Simulation summary

4H-SiC in #186, magnesium replacing silicon paired with a vacant carbon site, 4H polytype, charge 0, on the C site with 4 Si at 1.88 to 1.90 Å and the Si site with 4 C at 1.88 to 1.89 Å / r2SCAN meta-GGA (remark: such values missed their lab check) / C 1s E_B(defective) − E_B(pristine) in the initial-state picture for an atom 2.5 Å from the defect centre -1.09 eV / ΔE_B(C 1s) relative to the perfect crystal (initial state, mean of 2 atoms 2.6 Å from the defect centre) -1.15 eV / C 1s E_B(defective) − E_B(pristine) in the initial-state picture for an atom 2.9 Å from the defect centre 0.34 eV / ΔE_B(C 1s) relative to the perfect crystal (initial state, mean of 4 atoms 3.2 Å from the defect centre) 0.35 eV / ΔE_B(C 1s) relative to the perfect crystal (initial state, mean of 2 atoms 3.6 Å from the defect centre) 0.41 eV / ΔE_B(C 1s) relative to the perfect crystal (initial state, mean of 2 atoms 3.8 Å from the defect centre) 0.39 eV